Computed values

Crystal  Symmetry  Theory  Net magnetic moment [μB/atom]
NaRhF6  R-3  r2SCAN meta-GGA  0.25
B1 KF  -  r²SCAN+U+rVV10  0.00